{"compound": "amorphous indium-gallium oxide (2:1 In:Ga)", "system": "metal with a share of the trapped electrons at an O vacancy (charge 0)", "method": "HSE06 ΔSCF on r²SCAN geometries", "remark": "not checked against measurements; a learned potential made the glass; some sites may ionize in a larger cell; some sites aren't minima in HSE06; some sites include a lasting rearrangement of the glass", "In 3d binding energy minus its mean value in the defect-free film (averaged over 40 In sites) [eV]": -0.39, "lowest shift in In 3d core-electron binding energy (ΔCEBE) among 40 indium sites, measured from the indium mean in the defect-free film [eV]": -0.94, "In 3d BE shift vs. the defect-free film's In mean (highest of 40 sites occupied by In) [eV]": 0.03, "1σ scatter in ΔEB(In 3d) over 40 sites where the atom is In [eV]": 0.27, "In 3d core-level shift (CLS) averaged over the 5 sites with 3 O as bonded neighbours and referenced to the mean In binding energy in the defect-free film [eV]": -0.29, "In 3d core-level shift (CLS) averaged over the 16 sites with 4 O as bonded neighbours and referenced to the mean In binding energy in the defect-free film [eV]": -0.41}
{"compound": "underdense amorphous InGaZnO4 of density 5.53 g/cm³", "system": "In atom (with a share of the trapped electrons; neighbours O at 2.09, 2.23, 2.31 and 2.42 Å; nearest metal Zn at 2.79 Å; 1.69 Å from the defect) at an O vacancy with one H 2.7 Å away (charge -1; as H on metal; the missing O was bonded to 2 In and 1 Zn; the metals nearest to the vacant site are Zn at 1.7 Å, In at 1.7 Å, In at 2.3 Å, Zn at 3.2 Å and In at 3.3 Å)", "method": "LAK ΔSCF on r²SCAN geometries", "remark": "not checked against measurements; a learned potential made the glass; metals trap two of the electrons, and in HSE06 such forms are almost never as stable as charge +1; without the cell's charged background, about 0.2 eV higher per unit of positive charge", "In 3d core-level binding energy shift relative to the In average in the defect-free film [eV]": -0.51}
{"compound": "amorphous indium-zinc oxide (5:1 In:Zn)", "system": "In atom (with a share of the trapped electrons; neighbours O at 2.09, 2.10, 2.12 and 2.22 Å; nearest metal In at 2.90 Å; 1.9 Å from the defect) at an O vacancy (charge 0; the missing O was bonded to 4 In; nearest metals In at 1.9 Å, In at 1.9 Å, In at 2.3 Å, In at 2.4 Å and In at 3.8 Å)", "method": "LAK ΔSCF on r²SCAN geometries", "remark": "not checked against measurements; a learned potential made the glass; it may ionize in a larger cell", "In 3d core-level binding energy shift relative to the In average in the defect-free film [eV]": -0.48}
{"compound": "a-In–Ga–Zn–O with cation ratio In:Ga:Zn = 2:1:1", "system": "In atom (with a share of the trapped electrons; neighbours O at 2.16, 2.24, 2.26 and 2.27 Å; nearest metal In at 2.87 Å; 1.71 Å from the defect) at an O vacancy with one H 2.6 Å away (charge -1; as H on metal; the missing O was bonded to 3 In; the metals nearest to the vacant site are In at 1.7 Å, In at 1.8 Å, In at 2.3 Å, In at 3.1 Å and Ga at 3.4 Å)", "method": "r²SCAN ΔSCF", "remark": "not checked against measurements; a learned potential made the glass; it may ionize in a larger cell; metals trap two of the electrons, and in HSE06 such forms are almost never as stable as charge +1; without the cell's charged background, about 0.2 eV higher per unit of positive charge", "In 3d core-level binding energy shift relative to the In average in the defect-free film [eV]": -0.49}
{"compound": "amorphous In-Ga-Zn oxide (In:Ga:Zn = 5:1:6)", "system": "nearest metal to an H on metal at an O vacancy holding one H (charge +1)", "method": "LAK ΔSCF on r²SCAN geometries", "remark": "not checked against measurements; a learned potential made the glass; without the cell's charged background, about 0.2 eV higher per unit of positive charge; some sites include a lasting rearrangement of the glass", "In 3d binding energy minus its mean value in the defect-free film (averaged over 7 In sites) [eV]": 0.16, "lowest shift in In 3d core-electron binding energy (ΔCEBE) among 7 indium sites, measured from the indium mean in the defect-free film [eV]": -0.06, "In 3d BE shift vs. the defect-free film's In mean (highest of 7 sites occupied by In) [eV]": 0.36, "Zn 2p binding energy minus its mean value in the defect-free film (averaged over 8 Zn sites) [eV]": 0.25, "lowest shift in Zn 2p core-electron binding energy (ΔCEBE) among 8 zinc sites, measured from the zinc mean in the defect-free film [eV]": 0.06, "Zn 2p BE shift vs. the defect-free film's Zn mean (highest of 8 sites occupied by Zn) [eV]": 0.45}